Calculated properties

A substitutional copper dopant in cubic C [Fd$\bar{3}$m, #227] (total magnetic moment 3 μB for q = 0 and 2 μB for q = -1) was studied in r2SCAN (remark: such values missed their lab check), where its emission FWHM at 0 K for hole capture in charge state -1 equals 0.22 eV.
the non-polar Pbcn phase of Hf$_{0.5}$Zr$_{0.5}$O$_2$ with 3.12% of the cations replaced by Co and 1.56% of the O sites vacant for charge compensation (zero pressure, one Zr$_{16}$Hf$_{15}$CoO$_{63}$ SQS) was studied in r2SCAN+rVV10, where its volume/cation equals 36.40 Å3 and its overall spin moment of the cell obtained from a parallel-spin initial guess equals 3 Bohr magnetons.
Si–H bond oxidation in Si(OH)$_3$-H by aqueous peracetic acid (PAA) (explicit solvation by 3 extra H2O, etchant conc. 1 M, nonconcerted oxidation, alternate mechanism to the lowest found) was studied in ωB97M-V/C-PCM//B3LYP-D4 (remark: this method missed its lab check), where its overall free-energy barrier ΔG‡ (25 °C, largest climb from the reactants or any earlier minimum) equals 111.5 kJ/mol.
Within r2SCAN+rVV10 on rescaled rev-vdW-DF2 geometries, P in place of one Ir atom 4.4 Å below the Ir(111) surface (remark: the same calculation in rev-vdW-DF2 missed its lab check on pure metals) is found to have a substitutional incorporation energy (P source: gaseous PH$_3$ minus 3/2 H$_2$, Ir sink: crystalline Ir) of 1.27 eV.
A surface F atom (bonded to 2 Hf, and to Hf of the adsorbate; 0.1 Å above the adsorbate-free surface's top heavy atom) beside intact adsorbed HfCl4 on fluorinated (001) surface of monoclinic HfO$_2$ with a bridging F coverage of 7.6 nm⁻² (θ = 0.95 nm⁻²) was studied in r2SCAN on r2SCAN+rVV10 geometries (remark: one of several forms of this termination; the surface is metastable, as it has a lower form), where its Bader charge on F in the ground state equals -0.78 e and its q$_{Bader}$(F) with the core hole (hole charge included) equals -0.05 e.
A Ga atom (bonded to 6 O; 3.88 Å from the defect) at an O vacancy (charge +2; the missing O was bonded to 2 Ga and 1 Zn; nearest metals Zn at 2.0 Å, Ga at 2.2 Å, Ga at 2.3 Å, Ga at 2.5 Å and Ga at 3.3 Å) in a-InGaZnO (In:Ga:Zn = 2:1:1) was studied in r2SCAN (remark: such values missed their lab check; a learned potential made the glass), where its ⁷¹Ga QCC (C_Q) equals -25.2 MHz and its asymmetry parameter η of the electric field gradient tensor equals 0.56.
gaseous SbH2Et (name: ethyldihydridoantimony) was studied in ωB97M-V without VV10//ωB97X-D3(BJ), where its electric dipole moment equals 0.88 D.
Within rev-vdW-DF2//r2SCAN+rVV10, the etch step (*Si)2(*SiH)SiCl + Cl(g) → Si-Cl-Si, with the radical bridging the two atoms whose bond has parted (Cl• breaking the Si-Si dimer bond) on Si(100)-(2×1):H with one H on each dimer atom (in-plane supercell area: 1.18 nm2) (remark: not checked against measurements; its electronic state is in doubt; without the halogen atom's spin-orbit coupling) is found to have a ΔE$_{rxn}$ (separated reactants → product) of -1.70 eV.
Within CCSD(T)//ωB97X-D3(BJ), the splitting of a free CH$_2$FI molecule into neutral CH$_2$F and I fragments (remark: not checked against measurements) is found to have a bond dissociation energy (BDE) at 0 K of 2.22 eV.
The reaction HfCl4 → HfCl3* + Cl* at a full inhibitor layer of butanethiol (bound by BuSH → C4H9S* + H*; 4.4 per nm²), less one molecule per cell, on bare NiSi(010) slab cut from the Pnma cell with b as its shortest edge (10 Pa gas pressure, 1.13 nm² cell) was studied in transition-state theory on optB88-vdW//r2SCAN+rVV10 (remark: not checked against measurements; a higher saddle may lie on the way; other bonds change too; the reference layer relaxed to a lower form; the slab has a lower form; with estimated vibrations), where its log10[k(250 °C)/s⁻¹] for the adsorbed precursor state reacting equals 3.4.
Within r2SCAN, heavily doped InP (F-43m) with 3.7% substitution of P by S ([S] = 7.3×10²⁰ cm⁻³) (periodically repeated neutral dopants, r2SCAN+rVV10 lattice constants of the pristine host, site symmetry -43m) (remark: not checked against measurements) is found to have an average S nearest-neighbor distance of 2.625 Å, a displacement of the S atom from its ideal lattice site of 0.00 Å and a mean NN distance d$_{NN}$ of the replaced atom (undoped host) of 2.549 Å.
Within LAK ΔSCF on r2SCAN geometries, an O atom (of a hydroxyl; neighbours Ga at 1.95 Å (which has 4 O), Ga at 2.17 Å (5 O), Zn at 2.20 Å (5 O); H at 0.976 Å; 0.98 Å from the defect) at interstitial H (charge +1; as a hydroxyl; nearest metals Ga at 2.4 Å, Ga at 2.6 Å, Zn at 2.6 Å, Zn at 2.9 Å and Ga at 3.0 Å) in a-InGaZnO$_4$ at a low density of 5.53 g/cm³ (remark: a learned potential made the glass; without the cell's charged background, about 0.2 eV higher per unit of positive charge) is found to have a ΔBE(O 1s) relative to the O mean in the defect-free film of 2.25 eV.